Relaxed structures from a DFT study of COOH adsorbed on Rh(211) precovered with 1.7 (Cp) per nm²

They can include metastable forms and reference structures, such as a clean host or a free molecule. Learned potentials proposed many of the starting structures, and made any amorphous part.

A slab (C16H16O2Rh120), relaxed in rev-vdW-DF2 with the first 60 atoms held:
154
Lattice="13.4753 0 0 -2.6951 13.2031 0 0 0 25" pbc="T T F"
Rh 6.738 0 6
Rh -0.27 1.32 6
Rh 6.199 2.641 6
Rh -0.808 3.961 6
Rh 5.66 5.281 6
Rh -1.347 6.601 6
Rh 5.121 7.922 6
Rh -1.887 9.242 6
Rh 4.582 10.562 6
Rh -2.426 11.883 6
Rh 2.156 0.44 6.778
Rh 8.624 1.76 6.778
Rh 1.617 3.081 6.778
Rh 8.085 4.401 6.778
Rh 1.078 5.721 6.778
Rh 7.546 7.042 6.778
Rh 0.539 8.362 6.778
Rh 7.007 9.682 6.778
Rh 0 11.002 6.778
Rh 6.468 12.323 6.778
Rh 11.05 0.88 7.556
Rh 4.043 2.2 7.556
Rh 10.511 3.521 7.556
Rh 3.504 4.841 7.556
Rh 9.972 6.161 7.556
Rh 2.965 7.482 7.556
Rh 9.433 8.802 7.556
Rh 2.426 10.122 7.556
Rh 8.894 11.443 7.556
Rh 1.887 12.763 7.556
Rh 0 0 8.334
Rh 6.468 1.32 8.334
Rh -0.539 2.641 8.334
Rh 5.929 3.961 8.334
Rh -1.078 5.281 8.334
Rh 5.39 6.601 8.334
Rh -1.617 7.922 8.334
Rh 4.851 9.242 8.334
Rh -2.156 10.562 8.334
Rh 4.312 11.883 8.334
Rh 8.894 0.44 9.112
Rh 1.887 1.76 9.112
Rh 8.355 3.081 9.112
Rh 1.347 4.401 9.112
Rh 7.816 5.721 9.112
Rh 0.808 7.042 9.112
Rh 7.277 8.362 9.112
Rh 0.27 9.682 9.112
Rh 6.738 11.002 9.112
Rh -0.269 12.323 9.112
Rh 4.312 0.88 9.89
Rh 10.78 2.2 9.89
Rh 3.773 3.521 9.89
Rh 10.241 4.841 9.89
Rh 3.234 6.161 9.89
Rh 9.702 7.482 9.89
Rh 2.695 8.802 9.89
Rh 9.163 10.122 9.89
Rh 2.156 11.443 9.89
Rh 8.624 12.763 9.89
Rh 13.194 1.322 10.654
Rh 6.18 2.64 10.665
Rh 12.652 3.96 10.666
Rh 5.648 5.28 10.664
Rh 12.118 6.599 10.669
Rh 5.104 7.917 10.668
Rh 11.575 9.237 10.66
Rh 4.568 10.565 10.658
Rh 11.035 11.876 10.652
Rh 4.026 13.2 10.66
Rh 2.129 0.433 11.399
Rh 8.597 1.76 11.405
Rh 1.592 3.091 11.415
Rh 8.075 4.404 11.413
Rh 1.068 5.717 11.418
Rh 7.534 7.024 11.411
Rh 0.523 8.366 11.428
Rh 6.982 9.671 11.396
Rh -0.019 10.973 11.427
Rh 6.443 12.326 11.402
Rh 11.043 0.887 12.175
Rh 4.041 2.212 12.193
Rh 10.514 3.523 12.221
Rh 3.504 4.845 12.191
Rh 9.977 6.159 12.196
Rh 2.968 7.48 12.221
Rh 9.438 8.778 12.193
Rh 2.426 10.12 12.186
Rh 8.887 11.439 12.173
Rh 1.886 12.744 12.193
Rh 13.455 0.004 13.024
Rh 6.449 1.32 13.026
Rh 12.909 2.64 13.045
Rh 5.931 3.973 13.03
Rh -1.076 5.281 13.034
Rh 5.387 6.605 13.037
Rh 11.852 7.921 13.027
Rh 4.845 9.252 13.027
Rh 11.306 10.557 13.023
Rh 4.312 11.882 13.039
Rh 1.854 1.73 13.671
Rh 8.326 3.071 13.664
Rh 0.783 7.04 13.668
Rh 7.246 8.388 13.678
Rh 6.713 10.996 13.688
Rh -0.312 12.343 13.667
Rh 8.863 0.428 13.805
Rh 1.287 4.366 13.82
Rh 7.755 5.72 13.824
Rh 0.209 9.686 13.897
Rh 4.25 0.869 14.397
Rh 2.686 8.813 14.447
Rh 9.1 10.131 14.404
Rh 8.614 12.708 14.402
Rh 10.732 2.156 14.468
Rh 3.716 3.477 14.465
Rh 10.18 4.83 14.469
Rh 3.157 6.13 14.478
Rh 9.627 7.497 14.477
Rh 2.111 11.481 14.478
C 8.77 0.768 15.734
H 4.488 12.991 15.91
C 1.424 4.304 15.979
C 7.889 5.738 15.988
C 0.374 9.049 16.029
C -0.103 10.399 15.989
H -1.148 10.691 16.101
H -0.27 8.18 16.179
O 9.641 1.495 16.28
C 2.524 3.357 16.269
H 0.392 4.058 16.253
C 8.965 4.761 16.27
H 6.851 5.516 16.26
C 1.978 5.644 16.256
C 8.476 7.066 16.275
C 1.817 9.066 16.348
C 1.026 11.291 16.322
O 7.802 0.269 16.513
H 1.338 6.476 16.541
C 2.189 10.471 16.521
H 2.342 2.321 16.559
H 8.772 3.726 16.556
C 3.712 4.1 16.577
C 3.373 5.524 16.575
C 10.171 5.473 16.577
C 9.868 6.904 16.581
H 7.87 7.927 16.56
H 0.876 12.274 16.773
H 2.276 8.292 16.971
H 3.092 10.782 17.045
H 4.604 3.697 17.058
H 11.048 5.044 17.064
H 3.98 6.282 17.073
H 10.495 7.648 17.075

A slab (C16H16O2Rh120), relaxed in rev-vdW-DF2 with the first 60 atoms held:
154
Lattice="13.4753 0 0 -2.6951 13.2031 0 0 0 25" pbc="T T F"
Rh 6.738 0 6
Rh -0.27 1.32 6
Rh 6.199 2.641 6
Rh -0.808 3.961 6
Rh 5.66 5.281 6
Rh -1.347 6.601 6
Rh 5.121 7.922 6
Rh -1.887 9.242 6
Rh 4.582 10.562 6
Rh -2.426 11.883 6
Rh 2.156 0.44 6.778
Rh 8.624 1.76 6.778
Rh 1.617 3.081 6.778
Rh 8.085 4.401 6.778
Rh 1.078 5.721 6.778
Rh 7.546 7.042 6.778
Rh 0.539 8.362 6.778
Rh 7.007 9.682 6.778
Rh 0 11.002 6.778
Rh 6.468 12.323 6.778
Rh 11.05 0.88 7.556
Rh 4.043 2.2 7.556
Rh 10.511 3.521 7.556
Rh 3.504 4.841 7.556
Rh 9.972 6.161 7.556
Rh 2.965 7.482 7.556
Rh 9.433 8.802 7.556
Rh 2.426 10.122 7.556
Rh 8.894 11.443 7.556
Rh 1.887 12.763 7.556
Rh 0 0 8.334
Rh 6.468 1.32 8.334
Rh -0.539 2.641 8.334
Rh 5.929 3.961 8.334
Rh -1.078 5.281 8.334
Rh 5.39 6.601 8.334
Rh -1.617 7.922 8.334
Rh 4.851 9.242 8.334
Rh -2.156 10.562 8.334
Rh 4.312 11.883 8.334
Rh 8.894 0.44 9.112
Rh 1.887 1.76 9.112
Rh 8.355 3.081 9.112
Rh 1.347 4.401 9.112
Rh 7.816 5.721 9.112
Rh 0.808 7.042 9.112
Rh 7.277 8.362 9.112
Rh 0.27 9.682 9.112
Rh 6.738 11.002 9.112
Rh -0.269 12.323 9.112
Rh 4.312 0.88 9.89
Rh 10.78 2.2 9.89
Rh 3.773 3.521 9.89
Rh 10.241 4.841 9.89
Rh 3.234 6.161 9.89
Rh 9.702 7.482 9.89
Rh 2.695 8.802 9.89
Rh 9.163 10.122 9.89
Rh 2.156 11.443 9.89
Rh 8.624 12.763 9.89
Rh 6.72 0 10.662
Rh 13.19 1.313 10.662
Rh 6.183 2.639 10.662
Rh 12.65 3.959 10.659
Rh 5.646 5.278 10.665
Rh 12.108 6.598 10.663
Rh 5.109 7.918 10.653
Rh 11.577 9.245 10.66
Rh 4.562 10.559 10.66
Rh 11.036 11.878 10.663
Rh 2.136 0.425 11.421
Rh 8.605 1.771 11.407
Rh 1.601 3.07 11.396
Rh 8.063 4.395 11.427
Rh 1.062 5.718 11.392
Rh 7.523 7.045 11.434
Rh 0.513 8.365 11.403
Rh 6.989 9.654 11.428
Rh -0.017 11.009 11.419
Rh 6.451 12.319 11.393
Rh 11.056 0.896 12.194
Rh 4.047 2.19 12.2
Rh 10.509 3.526 12.189
Rh 3.506 4.836 12.181
Rh 9.969 6.159 12.215
Rh 2.962 7.491 12.178
Rh 9.436 8.799 12.185
Rh 2.427 10.117 12.233
Rh 8.899 11.427 12.193
Rh 1.886 12.758 12.192
Rh 13.472 -0.001 13.038
Rh 6.465 1.315 13.031
Rh 12.932 2.652 13.028
Rh 5.919 3.95 13.043
Rh -1.076 5.283 13.041
Rh 5.371 6.605 13.022
Rh 11.855 7.92 13.031
Rh 4.845 9.248 13.005
Rh -2.151 10.555 13.041
Rh 4.304 11.891 13.025
Rh 8.872 0.413 13.67
Rh 1.857 1.792 13.681
Rh 1.32 4.402 13.696
Rh 7.784 5.719 13.671
Rh 0.778 7.028 13.698
Rh 0.258 9.649 13.684
Rh 6.702 11.027 13.668
Rh 8.294 3.047 13.823
Rh -0.326 12.318 13.824
Rh 7.214 8.363 13.901
Rh 3.704 3.545 14.418
Rh 9.691 7.496 14.443
Rh 8.569 12.755 14.397
Rh 4.238 0.896 14.476
Rh 10.723 2.159 14.464
Rh 10.165 4.813 14.469
Rh 3.184 6.159 14.47
Rh 2.673 8.783 14.454
Rh 9.106 10.156 14.474
Rh 2.094 11.428 14.464
C 8.44 3 15.983
C 7.394 7.716 16.037
C 6.887 9.054 15.989
C -0.184 12.328 15.991
H 5.836 9.317 16.117
H 6.767 6.838 16.198
C 3.427 6.961 16.239
C 3.109 0.448 16.278
C 9.539 2.05 16.272
H 7.407 2.76 16.26
C 9 4.34 16.255
C 7.999 9.972 16.312
C 0.886 11.343 16.269
H -1.224 12.115 16.262
C 8.837 7.763 16.351
O 3.189 8.179 16.448
H 8.363 5.173 16.544
C 9.18 9.178 16.515
H 0.683 10.308 16.548
C 4.502 0.275 16.578
H 9.356 1.015 16.564
H 2.508 1.309 16.573
C 10.73 2.792 16.573
C 10.396 4.216 16.568
C 2.1 12.046 16.574
H 7.831 10.957 16.75
H 11.627 2.391 17.044
H 4.038 5.347 16.964
H 9.314 7.002 16.975
H 10.08 9.514 17.029
H 2.978 11.608 17.048
H 5.141 1.013 17.065
H 11.014 4.973 17.052
O 3.914 6.265 17.291

A slab (C16H16O2Rh120), relaxed in rev-vdW-DF2 with the first 60 atoms held:
154
Lattice="13.4753 0 0 -2.6951 13.2031 0 0 0 25" pbc="T T F"
Rh 6.738 0 6
Rh -0.27 1.32 6
Rh 6.199 2.641 6
Rh -0.808 3.961 6
Rh 5.66 5.281 6
Rh -1.347 6.601 6
Rh 5.121 7.922 6
Rh -1.887 9.242 6
Rh 4.582 10.562 6
Rh -2.426 11.883 6
Rh 2.156 0.44 6.778
Rh 8.624 1.76 6.778
Rh 1.617 3.081 6.778
Rh 8.085 4.401 6.778
Rh 1.078 5.721 6.778
Rh 7.546 7.042 6.778
Rh 0.539 8.362 6.778
Rh 7.007 9.682 6.778
Rh 0 11.002 6.778
Rh 6.468 12.323 6.778
Rh 11.05 0.88 7.556
Rh 4.043 2.2 7.556
Rh 10.511 3.521 7.556
Rh 3.504 4.841 7.556
Rh 9.972 6.161 7.556
Rh 2.965 7.482 7.556
Rh 9.433 8.802 7.556
Rh 2.426 10.122 7.556
Rh 8.894 11.443 7.556
Rh 1.887 12.763 7.556
Rh 0 0 8.334
Rh 6.468 1.32 8.334
Rh -0.539 2.641 8.334
Rh 5.929 3.961 8.334
Rh -1.078 5.281 8.334
Rh 5.39 6.601 8.334
Rh -1.617 7.922 8.334
Rh 4.851 9.242 8.334
Rh -2.156 10.562 8.334
Rh 4.312 11.883 8.334
Rh 8.894 0.44 9.112
Rh 1.887 1.76 9.112
Rh 8.355 3.081 9.112
Rh 1.347 4.401 9.112
Rh 7.816 5.721 9.112
Rh 0.808 7.042 9.112
Rh 7.277 8.362 9.112
Rh 0.27 9.682 9.112
Rh 6.738 11.002 9.112
Rh -0.269 12.323 9.112
Rh 4.312 0.88 9.89
Rh 10.78 2.2 9.89
Rh 3.773 3.521 9.89
Rh 10.241 4.841 9.89
Rh 3.234 6.161 9.89
Rh 9.702 7.482 9.89
Rh 2.695 8.802 9.89
Rh 9.163 10.122 9.89
Rh 2.156 11.443 9.89
Rh 8.624 12.763 9.89
Rh 5.115 7.92 10.64
Rh 13.193 1.314 10.66
Rh 6.18 2.632 10.663
Rh 12.644 3.959 10.674
Rh 5.64 5.277 10.651
Rh 12.109 6.599 10.689
Rh 11.57 9.241 10.673
Rh 4.56 10.567 10.658
Rh 11.036 11.88 10.66
Rh 4.03 13.201 10.661
Rh 2.145 0.423 11.411
Rh 8.613 1.747 11.415
Rh 1.595 3.072 11.39
Rh 8.06 4.381 11.402
Rh 1.04 5.715 11.402
Rh 7.521 7.038 11.395
Rh 0.498 8.363 11.408
Rh 6.976 9.686 11.398
Rh -0.024 11.003 11.415
Rh 6.452 12.334 11.41
Rh 11.056 0.883 12.192
Rh 4.044 2.186 12.195
Rh 10.526 3.506 12.205
Rh 3.495 4.839 12.172
Rh 9.976 6.154 12.169
Rh 2.946 7.49 12.171
Rh 9.441 8.811 12.18
Rh 2.426 10.116 12.227
Rh 8.894 11.464 12.194
Rh 1.887 12.758 12.188
Rh 0.004 0.007 13.04
Rh 6.462 1.305 13.025
Rh -0.535 2.631 13.024
Rh 5.908 3.956 13.028
Rh 5.369 6.608 13.017
Rh 4.838 9.246 13
Rh 11.314 10.581 13.038
Rh 4.321 11.889 13.028
Rh 11.834 7.943 13.24
Rh 12.396 5.248 13.255
Rh 1.866 1.78 13.68
Rh 8.293 3.085 13.684
Rh 1.362 4.373 13.689
Rh 7.731 5.717 13.687
Rh 0.792 7.034 13.723
Rh 7.223 8.359 13.696
Rh 0.277 9.691 13.673
Rh 6.716 10.968 13.675
Rh 8.829 0.425 13.828
Rh -0.323 12.326 13.836
Rh 3.729 3.54 14.413
Rh 10.078 4.852 14.419
Rh 9.55 7.441 14.422
Rh 2.699 8.793 14.446
Rh 9.088 10.093 14.405
Rh 4.247 0.898 14.476
Rh 10.701 2.189 14.464
Rh 3.227 6.164 14.465
Rh 2.112 11.441 14.461
Rh 8.556 12.723 14.47
C -0.901 5.496 15.478
C -0.258 6.838 15.49
C -1.385 7.809 15.471
H -0.331 4.627 15.825
H -1.218 8.838 15.809
C 8.972 0.446 15.991
C 11.187 5.658 15.976
C 10.886 7.111 15.977
C -0.152 12.326 16.002
H 0.548 7.011 16.226
C 3.394 6.965 16.246
H 7.935 0.231 16.271
C 3.138 0.449 16.287
C 9.568 1.773 16.268
C 0.926 11.346 16.274
H -1.188 12.109 16.287
C 7.35 12.668 16.275
O 3.041 8.156 16.463
C 11.257 0.173 16.572
C 4.534 0.282 16.578
H 2.537 1.308 16.585
C 10.963 1.606 16.566
H 8.965 2.635 16.557
H 0.734 10.312 16.563
H 7.139 11.639 16.569
C 2.138 12.054 16.571
H 10.84 5.034 16.814
H 10.317 7.549 16.811
H 11.603 2.345 17.049
H 4.149 5.41 16.968
H 3.02 11.616 17.04
H 5.173 1.025 17.055
H 9.442 12.95 17.057
O 3.9 6.298 17.303

A slab (C16H16O2Rh120), relaxed in rev-vdW-DF2 with the first 60 atoms held:
154
Lattice="13.4753 0 0 -2.6951 13.2031 0 0 0 25" pbc="T T F"
Rh 6.738 0 6
Rh -0.27 1.32 6
Rh 6.199 2.641 6
Rh -0.808 3.961 6
Rh 5.66 5.281 6
Rh -1.347 6.601 6
Rh 5.121 7.922 6
Rh -1.887 9.242 6
Rh 4.582 10.562 6
Rh -2.426 11.883 6
Rh 2.156 0.44 6.778
Rh 8.624 1.76 6.778
Rh 1.617 3.081 6.778
Rh 8.085 4.401 6.778
Rh 1.078 5.721 6.778
Rh 7.546 7.042 6.778
Rh 0.539 8.362 6.778
Rh 7.007 9.682 6.778
Rh 0 11.002 6.778
Rh 6.468 12.323 6.778
Rh 11.05 0.88 7.556
Rh 4.043 2.2 7.556
Rh 10.511 3.521 7.556
Rh 3.504 4.841 7.556
Rh 9.972 6.161 7.556
Rh 2.965 7.482 7.556
Rh 9.433 8.802 7.556
Rh 2.426 10.122 7.556
Rh 8.894 11.443 7.556
Rh 1.887 12.763 7.556
Rh 0 0 8.334
Rh 6.468 1.32 8.334
Rh -0.539 2.641 8.334
Rh 5.929 3.961 8.334
Rh -1.078 5.281 8.334
Rh 5.39 6.601 8.334
Rh -1.617 7.922 8.334
Rh 4.851 9.242 8.334
Rh -2.156 10.562 8.334
Rh 4.312 11.883 8.334
Rh 8.894 0.44 9.112
Rh 1.887 1.76 9.112
Rh 8.355 3.081 9.112
Rh 1.347 4.401 9.112
Rh 7.816 5.721 9.112
Rh 0.808 7.042 9.112
Rh 7.277 8.362 9.112
Rh 0.27 9.682 9.112
Rh 6.738 11.002 9.112
Rh -0.269 12.323 9.112
Rh 4.312 0.88 9.89
Rh 10.78 2.2 9.89
Rh 3.773 3.521 9.89
Rh 10.241 4.841 9.89
Rh 3.234 6.161 9.89
Rh 9.702 7.482 9.89
Rh 2.695 8.802 9.89
Rh 9.163 10.122 9.89
Rh 2.156 11.443 9.89
Rh 8.624 12.763 9.89
Rh 6.722 -0.001 10.665
Rh 13.199 1.317 10.655
Rh 6.183 2.638 10.666
Rh 12.649 3.954 10.664
Rh 5.644 5.278 10.66
Rh 12.119 6.604 10.656
Rh 5.103 7.92 10.662
Rh 11.574 9.24 10.658
Rh 4.569 10.563 10.658
Rh 11.036 11.88 10.659
Rh 2.135 0.436 11.425
Rh 8.608 1.762 11.401
Rh 1.597 3.062 11.414
Rh 8.069 4.406 11.418
Rh 1.056 5.717 11.396
Rh 7.524 7.012 11.43
Rh 0.517 8.382 11.425
Rh 6.986 9.672 11.394
Rh -0.024 10.99 11.434
Rh 6.443 12.326 11.402
Rh 11.048 0.887 12.177
Rh 4.042 2.196 12.194
Rh 10.506 3.529 12.225
Rh 3.507 4.831 12.192
Rh 9.974 6.16 12.184
Rh 2.961 7.5 12.195
Rh 9.431 8.774 12.194
Rh 2.425 10.128 12.185
Rh 8.89 11.441 12.176
Rh 1.884 12.766 12.218
Rh 13.463 0.01 13.034
Rh 6.452 1.322 13.027
Rh 12.908 2.638 13.043
Rh 5.926 3.963 13.02
Rh 12.384 5.285 13.023
Rh 5.376 6.607 13.026
Rh 11.852 7.915 13.019
Rh 4.841 9.262 13.032
Rh 11.303 10.552 13.03
Rh 4.313 11.892 13.036
Rh 8.324 3.068 13.659
Rh 1.308 4.419 13.672
Rh 0.783 7.008 13.666
Rh 7.241 8.392 13.674
Rh 6.715 10.998 13.688
Rh -0.301 12.313 13.67
Rh 8.864 0.431 13.805
Rh 1.812 1.766 13.815
Rh 7.751 5.723 13.881
Rh 0.214 9.657 13.898
Rh 3.175 6.144 14.398
Rh 9.098 10.132 14.407
Rh 2.156 11.431 14.448
Rh 8.615 12.71 14.407
Rh 4.227 0.875 14.48
Rh 10.732 2.154 14.469
Rh 3.697 3.538 14.467
Rh 10.217 4.825 14.454
Rh 9.66 7.51 14.457
Rh 2.66 8.75 14.472
C 8.76 0.775 15.731
H 4.497 12.967 15.896
C 1.91 1.863 15.975
C 7.811 4.967 15.993
C 7.522 6.368 15.996
C 0.202 8.9 15.988
C 0.128 10.329 16.036
H 7.065 4.178 16.107
H 6.527 6.796 16.125
H -0.654 8.233 16.101
H 0.866 1.672 16.247
H -0.8 10.883 16.187
C 2.956 0.861 16.258
O 9.621 1.507 16.284
C 2.535 3.174 16.262
C 9.236 4.782 16.326
C 8.764 7.098 16.328
C 1.587 8.504 16.316
C 1.467 10.864 16.357
O 7.79 0.265 16.506
H 1.95 4.051 16.544
C 9.806 6.102 16.503
C 2.349 9.706 16.518
H 0.007 13.047 16.55
C 4.183 1.533 16.579
C 3.92 2.972 16.578
H 9.596 3.888 16.84
H 1.826 7.536 16.759
H 8.745 8.042 16.877
H 10.754 6.292 17.003
H 3.311 9.758 17.026
H 1.594 11.748 16.989
H 5.044 1.091 17.085
H 4.567 3.698 17.072

A slab (C15H15Rh120), relaxed in rev-vdW-DF2 with the first 60 atoms held:
150
Lattice="13.4753 0 0 -2.6951 13.2031 0 0 0 25" pbc="T T F"
Rh 6.738 0 6
Rh -0.27 1.32 6
Rh 6.199 2.641 6
Rh -0.808 3.961 6
Rh 5.66 5.281 6
Rh -1.347 6.601 6
Rh 5.121 7.922 6
Rh -1.887 9.242 6
Rh 4.582 10.562 6
Rh -2.426 11.883 6
Rh 2.156 0.44 6.778
Rh 8.624 1.76 6.778
Rh 1.617 3.081 6.778
Rh 8.085 4.401 6.778
Rh 1.078 5.721 6.778
Rh 7.546 7.042 6.778
Rh 0.539 8.362 6.778
Rh 7.007 9.682 6.778
Rh 0 11.002 6.778
Rh 6.468 12.323 6.778
Rh 11.05 0.88 7.556
Rh 4.043 2.2 7.556
Rh 10.511 3.521 7.556
Rh 3.504 4.841 7.556
Rh 9.972 6.161 7.556
Rh 2.965 7.482 7.556
Rh 9.433 8.802 7.556
Rh 2.426 10.122 7.556
Rh 8.894 11.443 7.556
Rh 1.887 12.763 7.556
Rh 0 0 8.334
Rh 6.468 1.32 8.334
Rh -0.539 2.641 8.334
Rh 5.929 3.961 8.334
Rh -1.078 5.281 8.334
Rh 5.39 6.601 8.334
Rh -1.617 7.922 8.334
Rh 4.851 9.242 8.334
Rh -2.156 10.562 8.334
Rh 4.312 11.883 8.334
Rh 8.894 0.44 9.112
Rh 1.887 1.76 9.112
Rh 8.355 3.081 9.112
Rh 1.347 4.401 9.112
Rh 7.816 5.721 9.112
Rh 0.808 7.042 9.112
Rh 7.277 8.362 9.112
Rh 0.27 9.682 9.112
Rh 6.738 11.002 9.112
Rh -0.269 12.323 9.112
Rh 4.312 0.88 9.89
Rh 10.78 2.2 9.89
Rh 3.773 3.521 9.89
Rh 10.241 4.841 9.89
Rh 3.234 6.161 9.89
Rh 9.702 7.482 9.89
Rh 2.695 8.802 9.89
Rh 9.163 10.122 9.89
Rh 2.156 11.443 9.89
Rh 8.624 12.763 9.89
Rh 6.722 0 10.662
Rh 13.188 1.313 10.663
Rh 6.184 2.639 10.661
Rh 12.648 3.958 10.66
Rh 5.646 5.278 10.662
Rh 12.107 6.598 10.662
Rh 5.107 7.919 10.654
Rh 11.575 9.245 10.661
Rh 4.566 10.557 10.662
Rh 11.032 11.879 10.662
Rh 2.132 0.422 11.419
Rh 8.605 1.771 11.406
Rh 1.599 3.065 11.392
Rh 8.064 4.395 11.424
Rh 1.057 5.717 11.384
Rh 7.518 7.044 11.433
Rh 0.51 8.367 11.396
Rh 6.988 9.655 11.426
Rh -0.024 11.012 11.416
Rh 6.451 12.319 11.392
Rh 11.052 0.894 12.194
Rh 4.048 2.181 12.198
Rh 10.509 3.525 12.19
Rh 3.504 4.832 12.177
Rh 9.969 6.159 12.214
Rh 2.958 7.49 12.175
Rh 9.433 8.798 12.185
Rh 2.421 10.142 12.198
Rh 8.896 11.426 12.193
Rh 1.884 12.762 12.19
Rh 13.471 0.001 13.039
Rh 6.466 1.314 13.032
Rh -0.541 2.655 13.03
Rh 5.92 3.95 13.038
Rh -1.079 5.282 13.04
Rh 5.369 6.604 13.028
Rh 11.856 7.916 13.028
Rh 4.835 9.245 13.024
Rh -2.156 10.555 13.04
Rh 4.298 11.889 13.027
Rh 8.87 0.412 13.67
Rh 1.857 1.79 13.679
Rh 1.327 4.41 13.69
Rh 7.783 5.717 13.669
Rh 0.791 7.026 13.692
Rh 0.255 9.645 13.68
Rh 6.697 11.027 13.666
Rh 8.293 3.047 13.82
Rh -0.322 12.312 13.821
Rh 7.213 8.363 13.889
Rh 3.706 3.544 14.411
Rh 3.174 6.149 14.413
Rh 9.692 7.497 14.441
Rh 2.642 8.753 14.411
Rh 8.566 12.754 14.397
Rh 4.239 0.891 14.475
Rh 10.722 2.158 14.464
Rh 10.164 4.812 14.47
Rh 9.103 10.156 14.474
Rh 2.094 11.404 14.474
C 8.433 3.002 15.979
C 7.401 7.708 16.029
C 6.885 9.043 15.979
C -0.202 12.336 15.984
H 5.832 9.303 16.092
H 6.779 6.824 16.177
C 3.088 0.458 16.27
C 9.529 2.05 16.269
H 7.399 2.764 16.255
C 8.993 4.34 16.254
C 8.841 7.765 16.349
C 7.989 9.968 16.308
C 0.867 11.353 16.27
H -1.244 12.124 16.252
H 8.357 5.174 16.542
C 9.174 9.182 16.516
C 4.48 0.287 16.576
H 9.345 1.014 16.558
H 2.487 1.321 16.556
C 10.721 2.789 16.573
C 10.389 4.214 16.568
H 0.654 10.323 16.556
C 2.079 12.058 16.576
H 7.812 10.954 16.742
H 11.616 2.386 17.047
H 9.322 7.006 16.974
H 10.07 9.524 17.032
H 5.115 1.027 17.066
H 11.007 4.97 17.054
H 2.956 11.628 17.061
